Calculated properties

According to HSE06 with spin–orbit coupling, p-type carriers in rhombohedral SnSb2Te4 (R-3m) has a Seebeck coefficient at 900 K and a carrier concentration of 1e+18 cm⁻³ of 99 μV K⁻¹, a Seebeck coefficient at 900 K and a carrier concentration of 1e+19 cm⁻³ of 202 μV K⁻¹, a Seebeck coefficient at 900 K and a carrier concentration of 1e+20 cm⁻³ of 235 μV K⁻¹ and a Seebeck coefficient at 900 K and a carrier concentration of 1e+21 cm⁻³ of 89 μV K⁻¹.
At the HSE06 with spin–orbit coupling level, n-type carriers in triclinic Se2S (P1) shows a Seebeck coefficient at 900 K and a carrier concentration of 1e+18 cm⁻³ of -621 μV K⁻¹, a Seebeck coefficient at 900 K and a carrier concentration of 1e+19 cm⁻³ of -423 μV K⁻¹, a Seebeck coefficient at 900 K and a carrier concentration of 1e+20 cm⁻³ of -232 μV K⁻¹ and a Seebeck coefficient at 900 K and a carrier concentration of 1e+21 cm⁻³ of -88 μV K⁻¹.
At the r2SCAN+U level, triclinic Sc7V9O24 (P1) shows an atomic volume of 11.1 Å3/atom.
According to r2SCAN and r2SCAN+rVV10, monoclinic Bi4Te5S (Cm) has an ωLO,max of 218 cm⁻¹.